Calculated properties

We ran DFT (LDA) on Mg3PtGa3Ge2 (space group P-62m) and found that its density of electronic states g(E) within roughly 0.2 eV on either side of the Fermi level is 0.163 states/eV per atom. When CuO (space group P42/mmc) (-1.2% uniaxial strain along [001]) is calculated with hybrid DFT (HSE06), the density of electronic states g(E) within roughly 0.2 eV on either side of the Fermi level is 0.371 states/eV per atom and the average vF is 4.051 10⁵ m/s. We ran hybrid DFT (HSE06) on Bi2Ga2AlSb5 (space group R3m) (fixed In2Ga2AlSb5 cell) and found that its density of electronic states g(E) within roughly 0.2 eV on either side of the Fermi level is 0.307 states/eV per atom. When HfPdNi2Ge2 (space group P4mm) (+3% biaxial strain in the (001) plane, other dimensions held) is calculated with DFT (LDA), the density of electronic states g(E) within roughly 0.2 eV on either side of the Fermi level is 0.977 states/eV per atom, the strain energy per atom is 24.74 meV atom⁻¹ and the mean in-plane stress (negative in compression) is 8.891 GPa. When TaTiN (space group P31m) is calculated with DFT (r2SCAN), the density of electronic states g(E) within roughly 0.2 eV on either side of the Fermi level is 0.362 states/eV per atom. We ran WC on AlSc2Hf (space group P4/mmm) and found that its density of electronic states g(E) within roughly 0.2 eV on either side of the Fermi level is 0.911 states/eV per atom and its average vF is 2.965 10⁵ m/s. When Ta2PtAg3 (space group R-3m) is calculated with hybrid DFT (HSE06), the density of electronic states g(E) within roughly 0.2 eV on either side of the Fermi level is 0.866 states/eV per atom. We ran DFT-PBEsol on AgInSe (space group Cmcm) and found that its density of electronic states g(E) within roughly 0.2 eV on either side of the Fermi level is 0.306 states/eV per atom. When CoNiGe4 (space group R-3m) (at a pressure of 7.5 GPa) is calculated with r2SCAN-L, the density of electronic states g(E) within roughly 0.2 eV on either side of the Fermi level is 0.275 states/eV per atom. When PdCu3 (space group Cmcm) is calculated with SG4, the density of electronic states g(E) within roughly 0.2 eV on either side of the Fermi level is 0.342 states/eV per atom. We ran hybrid DFT (HSE06) on Na2HgF5 (space group P4/mmm) and found that its density of electronic states g(E) within roughly 0.2 eV on either side of the Fermi level is 0.364 states/eV per atom. When MnCo (space group Pmma) (+0.5% biaxial strain in the (001) plane) is calculated with DFT-PBEsol, the density of electronic states g(E) within roughly 0.2 eV on either side of the Fermi level is 1.002 states/eV per atom, the average vF is 2.752 10⁵ m/s, the strain energy per atom is 1.094 meV atom⁻¹ and the mean in-plane stress (negative in compression) is 3.235 GPa. When Sc3AlN (space group P63/mmc) is calculated with HSE12, the density of electronic states g(E) within roughly 0.2 eV on either side of the Fermi level is 0.548 states/eV per atom. When Ca2Co2BSi (space group Immm) ((100)-plane biaxial strain: -2%) is calculated with hybrid DFT (HSE06), the density of electronic states g(E) within roughly 0.2 eV on either side of the Fermi level is 0.297 states/eV per atom and the mean in-plane stress (negative in compression) is -3.574 GPa. We ran revTPSS on NbVB8 (space group C2/m) (at 6 GPa) and found that its density of electronic states g(E) within roughly 0.2 eV on either side of the Fermi level is 0.300 states/eV per atom. We ran r2SCAN+SOC on PtIn2 (space group Fm-3m) (+2.25% uniaxial strain along [110], other dimensions held) and found that its density of electronic states g(E) within roughly 0.2 eV on either side of the Fermi level is 0.377 states/eV per atom, its average vF is 11.15 10⁵ m/s, its strain energy per atom is 5.067 meV atom⁻¹ and its uniaxial stress (+ tensile, − compressive) is 3.272 GPa.